| Formula | Space group | System | Method | Work function φ [eV] |
|---|---|---|---|---|
| monoclinic SrMg3Ga2 | C2/m | (001) surface | DFT-r2SCAN | 2.74 |